First-principles data

## YFeRuAsP in No. 5
hybrid DFT (HSE06) results
cell volume per atom: 15.4 Å3/atom

## Pd3NiSiGe3 in Pm
PET-OMat-S (machine-learned potential) results
cell volume per atom: 15.5 Å3/atom